First-principles data

r²SCAN predicts that the (111) surface of InGaSnO5 in Pnma has an E$_{surf}$ of 0.95 J/m².
r²SCAN predicts that a (30$\bar{1}$)-oriented surface of Hf$_2$Zr$_3$N$_4$ in C2/m, #12 has an E$_{surf}$ of 1.67 J/m².
r²SCAN predicts that the (20-1) surface of HfTi3N in C2/m has an E$_{surf}$ of 1.95 J/m².
r²SCAN predicts that a (21$\bar{3}$2)-oriented surface of Hf$_5$Ga$_3$ in P6$_3$/mcm, #193 has an E$_{surf}$ of 2.09 J/m².